With DFT (r2SCAN), we obtain for In<sub>4</sub>SiO<sub>8</sub> (C2/m) a m<sub>e</sub>* of 0.25 m₀.
With DFT (PBEsol), we obtain for In<sub>2</sub>Ga<sub>2</sub>Al<sub>3</sub>P<sub>7</sub> (I-4m2) (uniaxially strained by -3% along [001], zero transverse strain) a m<sub>e</sub>* of 0.34 m₀.
With DFT (r2SCAN), we obtain for In4YSc3N8 (P3m1) (-2% biaxial strain in the (11-20) plane) a m<sub>e</sub>* of 0.22 m₀.
With PW91, we obtain for AgSrAsS<sub>3</sub> (Cc) a m<sub>e</sub>* of 0.68 m₀.